DFT results

Compound & Case & Method & Remark & High-frequency dielectric constant along a & Clamped-ion permittivity along the b axis & Optical dielectric constant along the c axis \\
\hline
rutile TiO2 with 4 In for Ti and 2 O vacancies in 8 formula units & lowest arrangement found, stress-free, space group Imma, the ideal rutile cell's axes a ≤ b & PBEsol & the same calculation in PBEsol on the r2SCAN+rVV10 structure missed its lab check; the rutile cell is probably only metastable & 4.64 & 4.64 & 5.34 \\